Task: estimate the DFT (r2SCAN) result for AcNi in Cmcm.
Answer: magnetic moment per atom 0.00 μB/atom